Computed values

compound  space group  case  functional  remark  result
Si-Si oxidation in the Si(SiH₃)F₂-SiH₃ silicon cluster model by H₂SO₅(aq)  -  3 extra waters included explicitly, relative to the preassociated etchant at 1 M, multistep oxidation path  ωB97M-V/SMD//B3LYP-D4  this method missed its lab check  contribution of the gas-phase electronic energy to Δ‡G at T = 25 °C 78.3 kJ mol⁻¹; continuum solvation contribution to the Gibbs energy of activation at 25 °C -63.4 kJ mol⁻¹; ZPE contribution to ΔG‡ at 25 °C 4.4 kJ mol⁻¹; thermal enthalpy part of the Gibbs energy barrier at 25 °C -1.7 kJ mol⁻¹; entropic contribution (−TΔS‡) to the Gibbs free energy of activation at 25 °C 58.7 kJ mol⁻¹
the gas-phase dissociative electron attachment e⁻ + AlMe2(NCO) → AlMe(NCO) + CH3⁻  -  -  r²SCAN-D4//ωB97X-D3(BJ)  not checked against measurements  reaction threshold energy from thermochemistry at 0 K 3.42 eV
Si(100)(2×1) with 0.5 ML OH and 0.5 ML H paired on each dimer, with OH confined to one side of the row  -  O atom (in C2H4O2; bonded to H and C) of reacted acetic acid (inserted into a surface Si-Si bond), surface concentration Γ = 0.85 nm⁻²  r²SCAN on r²SCAN+rVV10 geometries  other products may be lower  ground-state QTAIM charge of O -1.18 e; Q_Bader of O (final state, incl. core-hole charge) -0.80 e; Bader electrons gained by the adsorbate upon core-hole creation (overestimates the charge transfer) 0.24
gaseous GaCl3(C2H4)  -  name: trichloro(ethylene)gallium  binary-encounter-Bethe (BEB) theory on Hartree-Fock orbitals with an ωB97M-V threshold  not checked against measurements  Maxwellian EII rate coefficient at kT_e = 2 eV 2.2e-16 m³/s; Maxwellian EII rate coefficient at kT_e = 3 eV 2.4e-15 m³/s; Maxwellian EII rate coefficient at kT_e = 5 eV 1.9e-14 m³/s; Maxwellian EII rate coefficient at kT_e = 10 eV 1.1e-13 m³/s
the sublimation 1/2 Al2(tBu)2(NEtMe)2Cl2(s) → AlC7ClH17N(g)  -  molecular crystal, space group P-421c, 4 formula units per primitive cell  rev-vdW-DF2  this method missed its lab check on differences between like compounds; this functional's sublimation energies depend on the pseudopotentials  static sublimation energy without vibrational contributions 182.0 kJ mol⁻¹; Δ_subH at 298 K (approximated by static Δ_subE − 2RT) 177.1 kJ mol⁻¹
amorphous In-Ga oxide (In:Ga = 3:1)  -  In atom (bonded to 6 O at 2.03 to 2.38 Å), defect-free, quenched sample 3  r2SCAN meta-GGA  such values missed their lab check, which had only other elements; a learned potential made the glass  ¹¹⁵In NMR quadrupolar coupling parameter C_Q -199 MHz; quadrupole asymmetry parameter η 0.78
interstitial N₂ molecule in amorphous In-Ga-Zn oxide (In:Ga:Zn = 3:2:1)  -  void-adjacent site where it sits as molecular N₂ in charge state 0, neither N bonded to a metal, E_F at the CBM, relative to N₂ gas  r2SCAN meta-GGA  a learned potential made the glass; not checked against measurements; without dispersion; one site in one model  formation energy at charge 0 1.25 eV
the reaction CH2CHCH* → CHCHCH* + H* on Si-terminated tetragonal WSi2(112)  -  -  rev-vdW-DF2  this method missed its lab check  activation energy from the adsorbed reactant 1.51 eV
NiAl  Pm-3m  zirconium incorporated on the nickel sublattice (Zr_Ni)  DFT (PBEsol)  not checked against measurements; may not be converged with the cell's size  relative formation energy of Zr (most stable site = 0) under extreme Ni-rich conditions, at which a native defect forms at no energy cost 2.86 eV; relative formation energy of Zr (most stable site = 0) under extreme Al-rich conditions, at which a native defect forms at no energy cost 0.87 eV; formation energy above that of the most favorable Zr site, for chemical potentials at the middle of their allowed range 1.87 eV
a-Si₃N₄ with 4.3 NH₂/nm² and 4.3 NH/nm²  -  reaction N-H* + MoO2(acac)2 → N-MoO2(acac)* + Hacac (MoO2(acac)2 = bis(acetylacetonato)dioxomolybdenum) at a full inhibitor layer of acetylacetone (enol) (bound by Hacac + NH2* → C5H7O2* + NH3; 3.4 per nm²), surface cell area 1.16 nm², p = 10 Pa  transition-state theory on optB88-vdW//r²SCAN+rVV10  not checked against measurements; crowded by its periodic images; from a constrained structure, not a true saddle; its edge-sharing tetrahedra may be unusually reactive; one patch of a glass that a learned potential made; the final products' energy is unknown; the slab has a lower form; with estimated vibrations  log10 of the site-normalized net reaction rate in s⁻¹ at 150 °C, with competing channels neglected -44.0; log10 of the site-normalized net reaction rate in s⁻¹ at 250 °C, with competing channels neglected -35.9; log10 of the site-normalized net reaction rate in s⁻¹ at 350 °C, with competing channels neglected -30.6
hydroxylated m-HfO₂(-111) with terminal and bridging OH coverages of 2.3 and 2.3 nm⁻²  -  Hf atom (in C7H12HfNO; bonded to O, N and 5 C, and to 2 O of the surface) of the adsorbed product of the step O-Hf(C5H5)(NMe2)2* + H2O → O-Hf(C5H5)(NMe2)(OH)* + HNMe2 (earlier: HfCp(NMe2)3 binds at O-H and loses NMe2 as HNMe2), surface concentration Γ = 0.76 nm⁻²  HSE06 ΔSCF on r²SCAN+rVV10 geometries  its lab check passed, but had no case like this; its calibration, in a metal, may not carry over; the product may have lower forms; less sure for a transition metal in a compound  Hf 4f7/2 BE (vs. E_vac of the adsorbate-free surface, one-point calibration to experiment) 21.16 eV
gas-phase reaction Ir(acac)3 + H2 → IrH(acac)2 + Hacac  -  acac: acetylacetonato  transition-state theory on ωB97M(2)//PBE0-D3(BJ)  not checked against measurements; oxidative addition wasn't searched  log10(k′/s⁻¹), with k′ the pseudo-first-order rate constant at 100 Pa co-reactant and 200 °C -14.4; log10(k′/s⁻¹), with k′ the pseudo-first-order rate constant at 100 Pa co-reactant and 300 °C -10.9; log10(k′/s⁻¹), with k′ the pseudo-first-order rate constant at 100 Pa co-reactant and 400 °C -8.5